Simulation summary

## Pt3Cu2In (Cmmm), (010) face, 18.1 Å thick film
r2SCAN+SOC results
DOS within ~0.2 eV of E_F: 0.383 states/eV per atom

## Ti3Ir2NiInAl2 (Amm2), (010) face, 18.7 Å thick film
r2SCAN+rVV10 results
DOS within ~0.2 eV of E_F: 0.574 states/eV per atom

## Ta2WGe6 (C222)
HSE results
DOS within ~0.2 eV of E_F: 0.207 states/eV per atom

## CrRu5Si4 (P4/mmm), (110) surface, 8.2 Å film
r²SCAN results
remark: not the ground state
DOS within ~0.2 eV of E_F: 0.497 states/eV per atom
spin polarisation near the Fermi level: 31.22 %
maximum local spin moment: 3.120 μ_B

## Hf2PdGe2 (P4/mbm), (100) face, 13.1 Å thick film
r²SCAN results
DOS within ~0.2 eV of E_F: 0.491 states/eV per atom

## ordered Ta0.5Nb0.5W2 (P-3m1), (11-20) face, 4.5 Å thick film
r²SCAN results
DOS within ~0.2 eV of E_F: 1.036 states/eV per atom

## AgSO4 (silver(II) sulfate) (I-4), (100) face, 11.7 Å thick film
LDA results
DOS within ~0.2 eV of E_F: 0.629 states/eV per atom

## Ti4AgZn (P4/mmm), (110) face, 4.2 Å thick film
BEEF-vdW results
DOS within ~0.2 eV of E_F: 1.497 states/eV per atom

## Mg3RhAg2 (P4/mmm), (110) face, 11.2 Å thick film
MS1 results
DOS within ~0.2 eV of E_F: 0.362 states/eV per atom

## Nb2Ru3Al (P4/mmm)
HSE results
DOS within ~0.2 eV of E_F: 0.451 states/eV per atom

## PtAu4Ag (Cmc21), (010) surface, 22.1 Å film
GGA-PBEsol results
DOS within ~0.2 eV of E_F: 0.366 states/eV per atom

## YCoAl2 (Cmcm), (001) face, 7.0 Å thick film
GGA-PBEsol results
DOS within ~0.2 eV of E_F: 0.546 states/eV per atom